First-principles data

transition-state theory on HSE06-D3(BJ)//r²SCAN+rVV10 predicts that bis(ethylcyclopentadienyl)ruthenium adsorbed on a full inhibitor layer of pivalic acid (bound by tBuCOOH + NH2* → C5H9O2* + NH3; 3.4 per nm²) on NH₂/NH-terminated amorphous Si₃N₄ (4.3 NH₂/nm², 4.3 NH/nm²) (1.16 nm² of surface per supercell) (remark: not checked against measurements; one patch of a glass that a learned potential made; the slab has a lower form; with estimated vibrations) has a lg(k_des/s⁻¹), molecular desorption, T = 150 °C of 12.0. r²SCAN+rVV10 gives ZrO₂, polar orthorhombic phase (Pca21) ((001) film, biaxial strain ε = +1%, uniform switching, spacer layer becoming polar and polar layer becoming spacer) a transition-state volume per cation of 34.49 Å3 and a calculated band gap E_g (at the transition state) of 4.72 eV. DD-PBE0 on r²SCAN+rVV10 geometries gives Sr3Zr2O7 (space group Cmc21) a calculated band gap E_g of 5.96 eV. r²SCAN ΔSCF predicts that an O atom (of a hydroxyl; neighbours Ga at 1.89 Å (which has 4 O), In at 2.17 Å (6 O); H at 0.994 Å; 0.99 Å from the defect) at interstitial H (charge +1; as a hydroxyl; nearest metals Ga at 2.4 Å, In at 2.5 Å, Ga at 2.7 Å, Ga at 2.8 Å and In at 3.2 Å) in non-crystalline In–Ga–Zn oxide with [In]:[Ga]:[Zn] = 2:2:1 (remark: a learned potential made the glass; without the cell's charged background, about 0.2 eV higher per unit of positive charge) has a ΔBE(O 1s) relative to the O mean in the defect-free film of 1.01 eV. rev-vdW-DF2 predicts that the reaction AlH(iPr-amd)* → Al(iPr-amd)* + H* on Al/Ni-terminated NiAl(110) (iPr-amd: N,N'-diisopropylacetamidinate) (remark: this method puts whole depositions too far uphill) has a surface reaction energy ΔE, each adsorbate in its own cell of -0.09 eV. PBEsol on HSE06 geometries gives Hᵢ in cubic yttria (space group Ia3̄) (charge 0, spin 1/2, about C3 symmetry, nucleus: Y with 6 O at 2.25 to 2.33 Å, 4.2 Å from the atom with the most spin, mean of 3 alike) (remark: this charge is never the stable one; the isotropic part lacks core polarization) an isotropic HFCC of ⁸⁹Y of -0.44 MHz and a ⁸⁹Y uniaxial hyperfine constant (A∥ − a_iso)/2 of -0.16 MHz. r²SCAN on r²SCAN+rVV10 geometries gives a surface O atom (bonded to Hf, and to Si of the adsorbate; accepting an H bond from O; 1.1 Å below the adsorbate-free surface's top heavy atom) beside reacted Si2Cl6 (split into Cl5Si2 (on O) and Cl (with no bond to the surface)) on amorphous HfO₂ with a surface OH density of 6.7 nm⁻² (areal coverage of 0.84 per square nanometer) (remark: one small patch, and a learned potential made the glass; other products may be lower) a ground-state q_Bader(O) of -1.50 e and a Bader charge on core-ionised O, counting the hole's positive charge of -0.87 e. HSE06-D3(BJ)//r²SCAN+rVV10 gives dicarbonyl(methylcyclopentadienyl)(nitrosyl)molybdenum adsorbed on Si(100)-(2×1), with one H on each dimer atom (1.18 nm² cell) (remark: not checked against measurements) a non-dissociative adsorption energy (negative if bound) of -0.70 eV. PBEsol + Landauer transport predicts that the hcp Ru(0001) / 7.1 N atoms per nm² / fcc Rh(111) junction (listed from the bottom up, strained by up to 0.3%, close-packed rows parallel) (remark: the same calculation in r2SCAN missed its lab check on sharp joins of pure metals; an idealized interface) has a RA of 0.825 fΩ m², a ⟨R⟩ for electrons impinging from the bottom Ru lead of 56.5 %, a mean electron reflection probability for incidence from the upper Rh of 65.8 % and a Landauer conductance per unit cross-sectional area of 0.7416 ×10¹⁵ S/m². HSE06 on r²SCAN geometries gives an O atom (bonded to 3 In; 2.47 Å from the defect) at an O vacancy holding two H (charge +2; as one H on metal and a hydroxyl; the missing O was bonded to 3 In; nearest metals In at 1.8 Å, In at 2.5 Å, In at 2.7 Å, Zn at 3.3 Å and In at 3.5 Å) in non-crystalline In–Ga–Zn oxide with [In]:[Ga]:[Zn] = 3:1:1 (remark: such values missed their lab check; a learned potential made the glass) a nuclear quadrupole coupling constant C_Q of ¹⁷O of 5.11 MHz. PBEsol gives a cluster of 6 Sn atoms on α-cristobalite SiO₂(101) with 4.9 surface F per nm² (lowest-energy geometry found, no chemical reaction with the support) (remark: the same calculation in r2SCAN+rVV10 missed its lab check; the program warned about an electronic state) a binding energy per atom relative to free atoms (positive = bound) of 2.92 eV. PBE0-D3(BJ) gives gaseous [B(NHtBu)3]2 (remark: a species has a lower, rearranged form) a B-N bond distance, center to ligand of 1.432 angstrom, an intrinsic atomic orbital (IAO) charge of the central B atom of 0.37 e, a Q_Bader of the central B of 2.26 e and a distance between the two central atoms of 3.932 angstrom.